Q: What does PBEsol + harmonic transition-state theory on rescaled r2SCAN geometries and vibrations give for migration of the B interstitial in cobalt monosilicide (P213) (B2H6/H2 atmosphere at 1 bar per gas, treated as a dilute solid solution with no compound precipitation) (remark: not checked against measurements)?
A: The log₁₀[Φ/(atoms m⁻¹ s⁻¹)] at 100 °C is -29.6, the log₁₀[Φ/(atoms m⁻¹ s⁻¹)] at 400 °C is -4.0 and the log₁₀[Φ/(atoms m⁻¹ s⁻¹)] at 800 °C is 8.0.

Q: What does HISS give for As at the N position in w-aluminium nitride (total magnetization (μB): 2 for q = +2, 1 for q = +1) (remark: the spin is unsure; such barriers missed their lab check, and real ones can be far lower)?
A: The activation barrier for capture of a hole at charge +1, Marcus model is 0.01 eV.

Q: What does r2SCAN meta-GGA give for an O atom (bonded to 2 Ga and 2 Zn; 3.98 Å from the defect) at an O vacancy holding one H (charge -1; as H on metal; the missing O was bonded to 1 In, 1 Ga and 1 Zn; nearest metals Ga at 1.8 Å, Zn at 2.1 Å, In at 2.6 Å, Zn at 3.0 Å and Ga at 3.2 Å) in non-crystalline In–Ga–Zn oxide with [In]:[Ga]:[Zn] = 1:2:1 (remark: such values missed their lab check; a learned potential made the glass; it may ionize in a larger cell; metals trap two of the electrons, and in HSE06 such forms are almost never as stable as charge +1)?
A: The oxygen-17 quadrupolar coupling C_Q is -1.77 MHz and the quadrupolar asymmetry is 0.47.

Task: estimate the rev-vdW-DF2//r2SCAN+rVV10 result for the etch step (*N)SiF3 + HF(g) + HF(g) → *NH + HF(g) + SiF4(g) (HF breaking the last Si-N back bond, with a second HF as the proton's relay; once the site has reacted with 2 HF) on β-phase Si3N4 (0001) surface functionalized with fluorine at 6.0 atoms/nm² and NH at 6.0 groups/nm² (A_cell = 1.50 nm²) (remark: not checked against measurements).
Answer: energy change on co-adsorbing the two unreacted molecules (negative means bound) -0.81 eV, E(separated products) − E(separated reactants) -0.79 eV, ΔE_rxn from isolated reactants to adsorbed products (before desorption) -1.33 eV and desorption energy E_des of both gas-phase products 0.54 eV